{"formula": "In3ZrHf2", "sg": "Cmmm", "xc": "r2SCAN+rVV10", "density of states within about 0.2 eV of the Fermi level [states/eV per atom]": 0.556}